According to r²SCAN ΔSCF on r²SCAN+rVV10 geometries, a C atom (in C2H7N, which has no bond to the surface; bonded to 3 H and N; one of 2 alike) of reacted Zr(NMe2)4 (split into C6H18N3Zr (on Hf and O) and C2H7N (with H from the slab, with no bond to the surface)) on hydroxylated monoclinic HfO2(-111), with 2.3 terminal OH and 2.3 bridging OH per nm² (coverage 0.76 per nm²) (remark: not checked against measurements; other products may be lower) has a core-level C 1s binding-energy shift (relative to C bonded to 3 H and N in gaseous Zr(NMe2)4) of -0.20 eV, an initial-state part of the C 1s shift (relative to C bonded to 3 H and N in gaseous Zr(NMe2)4) of 0.45 eV and a final-state (screening) part of the C 1s shift (relative to C bonded to 3 H and N in gaseous Zr(NMe2)4) of -0.65 eV.
According to DFT (PBEsol), perovskite SrTiO3 ((110) film at +1% biaxial strain, space group Cc, pseudocubic axes a ≤ b) (remark: not checked against measurements) has a lattice constant a of 3.899 Å, a lattice constant b of 3.899 Å, a lattice constant c of 3.932 Å, a volume per formula unit of 59.76 Å³, a mean bond angle at the anions that join octahedra of 169.8 degrees and a largest deviation of a cell angle from 90° of 1.0 degrees.